{"formula": "H-covered InN(0001)", "case": "reaction B(C2H5)3(g) + H* → B(C2H5)2* + C2H6(g) (exchange with a surface group; the molecule's C atom bonds to the surface group's H atom, and the rest of the molecule stays on the surface) at a surface In atom, H on three top atoms in four, 1.30 nm² cell", "xc": "r²SCAN+rVV10", "Bader charge of the reacting In atom at the transition state [e]": 1.24, "Bader charge of the reacting H atom at the transition state [e]": -0.34, "Bader charge of the reacting B atom at the transition state [e]": 1.62, "Bader charge of the reacting C atom at the transition state [e]": -0.21}